Simulation summary

With PET-OMat-S (machine-learned potential), we obtain for Mn3Co4Sn2 (space group P-3m1) a shear modulus (Hill average) of 64.23 GPa, a Young's modulus (Hill average) of 167.6 GPa, an elastic constant C11 of 257.1 GPa, an elastic constant C12 of 96.84 GPa, an elastic constant C13 of 76.79 GPa and an elastic constant C33 of 270.8 GPa.
Calculations on Ni5PdIn9 (space group P31m) with AM05 (remark: doubtful: it includes the strain energy of another functional's geometry) yield a formation energy of -0.18 eV per atom.